Formula & Space group & Case & Functional & Remark & Result \\
\hline
TaNb4N5 & P-6m2 & neutral Ta vacancy, 40-atom cell & DFT-PBEsol & - & average DOS within approximately ±0.4 eV of the Fermi level 0.230 states/eV per atom \\
β-Nb2N & P-31m & - & DFT-PBE & - & average DOS within approximately ±0.4 eV of the Fermi level 0.416 states/eV per atom \\
hexagonal WZrC2 & P-6m2 & - & DFT-PBEsol & - & average DOS within approximately ±0.4 eV of the Fermi level 0.580 states/eV per atom \\
AgY & Pm-3m & - & DFT-PBEsol & - & average DOS within approximately ±0.4 eV of the Fermi level 0.850 states/eV per atom \\
L12 Ga3Lu & - & Ta_Lu, doped with 12.5% tantalum & DFT-PBE & doubtful: the k-mesh, or the interpolation on it, may be too coarse & average DOS within approximately ±0.4 eV of the Fermi level 0.298 states/eV per atom \\
hexagonal W2TaN3 & P-6m2 & neutral V_N (next to 3 Ta and 3 W), cell size N_atoms = 24 & DFT-PBE & - & average DOS within approximately ±0.4 eV of the Fermi level 0.392 states/eV per atom \\
TiIn3 & Imm2 & - & DFT-PBEsol & - & average DOS within approximately ±0.4 eV of the Fermi level 0.547 states/eV per atom; directionally averaged bare plasma frequency 4.164 eV; direction-averaged ρλ 18.91 10⁻¹⁶ Ω m²; enthalpy of mixing ΔH_mix with respect to pure P63/mmc titanium and P63/mmc indium -80.14 meV per atom \\
Pt4Se5Te3 & P3m1 & Bi substituting for Se (site 3 of 5), 20% Bi & r2SCAN+D3(BJ) & - & average DOS within approximately ±0.4 eV of the Fermi level 0.315 states/eV per atom \\